Calculated properties

When monoclinic Na2ZnPbSn4 (#9) (temperature: 600, bands: hse06, carriers: holes, doping: 19) is calculated with AMSET without the carriers' screening of phonons (r²SCAN's bands fitted to HSE06's, with spin-orbit coupling), the inverse hole lifetime due to polar phonons in the impurity-free crystal at 600 K is 16.4 per ps and the p-type Seebeck coefficient S (10¹⁹ cm⁻³, 600 K, AMSET) is 375 uV/K.